First-principles data

## Ta1 Zr1 in P4/nmm
SOGGA results
lowest zone-center optical phonon frequency (negative if imaginary): 104.7 cm⁻¹

## Na2Ag2Cl3Br in P4/mmm
r2SCAN+D3(BJ)-ATM results
formation energy from the elements: -1.36 eV/atom

## As3 Bi1 Pd4 Zr3 in I222
PET-OMAD-S (machine-learned potential) results
isotropic aggregate V_S: 2.054 km/s
Debye temperature (elastic): 249.7 K

## Au2HgGeTe4 in I-42m, -1% uniaxial strain along [100]
r²SCAN results
remark: without LO-TO splitting
top zone-centre optical mode: 207 cm⁻¹

## SrAuP in P-6m2
GGA-PBEsol results
formation energy from the elements: -0.95 eV/atom

## ordered GaSb0.75As0.25 in P3m1
r²SCAN results
remark: without LO-TO splitting
top zone-centre optical mode: 250 cm⁻¹

## Mg3 S1 Se2 in Immm, +1% biaxial strain parallel to (001)
DD-RSH-CAM results
calculated E_g^dir: 3.233 eV

## As1 K1 Na2 in Immm
r²SCAN results
a-axis length: 5.185 angstrom
lattice parameter b: 5.187 angstrom
c-axis lattice parameter: 7.332 angstrom
crystal density: 2.695 g cm⁻³
mean NN distance: 3.175 angstrom
mean As–neighbor distance (8 nearest neighbors): 3.176 angstrom